PBE+D3 gives CsPbIClBr (space group Pmmm, orthorhombic) an enthalpy of mixing ΔH_mix from the P4/mmm end members CsPbCl₂Br and CsPbI₂Br of 11.20 meV per atom.